According to r2SCAN-D4//ωB97X-D3(BJ), dissociative ionization of gaseous ZrF2Cl2 into ZrF2Cl + Cl⁺ + 2 e⁻ by electron impact (remark: not checked against measurements) has a thermochemical reaction threshold ΔE(0 K) of 18.08 eV.
According to PBE0-D3(BJ)//ωB97X-D3(BJ), the gas-phase dissociative ionization e⁻ + MoCl3(PMe3)2 → MoCl3(PMe3) + PMe3⁺ + 2 e⁻ (remark: not checked against measurements; a ground state's spin is unsure) has a thermochemical reaction threshold ΔE(0 K) of 9.17 eV.
According to B2GP-PLYP-D3(BJ)//ωB97X-D3(BJ), dissociative electron attachment to gas-phase RuOI2 yielding O⁻ and RuI2 (remark: not checked against measurements; a ground state's spin is unsure) has a thermochemical reaction threshold ΔE(0 K) of 3.65 eV.
At the B2GP-PLYP-D3(BJ)//ωB97X-D3(BJ) level, the gas-phase dissociative electron attachment e⁻ + TaCl4(OiPr) → TaCl3(OiPr)⁻ + Cl (remark: not checked against measurements) shows a thermochemical reaction threshold ΔE(0 K) of 2.61 eV.